{"formula": "monoclinic ZrO2", "sg": "P21/c", "case": "La on Zr's site next to Ta on Zr's site, charge +1, spin 1/2, about C1 symmetry, nucleus: O with 1 O at 2.09 Å, 1 Ta at 2.12 Å and 3 Zr at 2.22 to 2.71 Å, with the most spin", "xc": "DD-PBE0 on HSE06 geometries", "remark": "a lower, rearranged state exists", "isotropic ¹⁷O HFCC [MHz]": -62.7, "¹⁷O anisotropic HFCC A_aniso (A∥ = A_iso + 2A_aniso) [MHz]": -89.6, "¹⁷O quadrupolar coupling constant CQ [MHz]": -8.20, "local spin population from Voronoi analysis [electrons]": 0.552}
{"formula": "α-Al₂O₃", "sg": "R3̄c, rhombohedral", "case": "Si–C complex (Si_Al–C_O), charge 0, spin 1/2, about C1 symmetry, nucleus: O with 4 Al at 1.86 to 1.97 Å, 2.73 Å from the atom with the most spin", "xc": "PBEsol on HSE06 geometries", "isotropic ¹⁷O HFCC [MHz]": -25.9, "¹⁷O anisotropic HFCC A_aniso (A∥ = A_iso + 2A_aniso) [MHz]": -6.45, "¹⁷O quadrupolar coupling constant CQ [MHz]": 2.20, "local spin population from Voronoi analysis [electrons]": 0.045}
{"formula": "monoclinic HfO2", "sg": "P21/c", "case": "Sn on Hf's site next to interstitial Cu, charge +2, spin 1/2, about C1 symmetry, nucleus: O with 1 Cu at 1.90 Å and 3 Hf at 2.13 to 2.20 Å, 1.9 Å from the atom with the most spin", "xc": "HSE06", "isotropic ¹⁷O HFCC [MHz]": -31.9, "¹⁷O anisotropic HFCC A_aniso (A∥ = A_iso + 2A_aniso) [MHz]": -16.1, "¹⁷O quadrupolar coupling constant CQ [MHz]": -3.23, "asymmetry of the EFG tensor": 0.49, "local spin population from Voronoi analysis [electrons]": 0.087, "atomic s spin population ρs (PAW sphere) [electrons]": 0.004}